Ni6InBi (P4/mmm)
functional: DFT-r2SCAN
formation energy from the elements: 0.07 eV/atom

ErPd₂Ge (Pnma)
functional: DFT-r2SCAN
formation energy from the elements: -0.95 eV/atom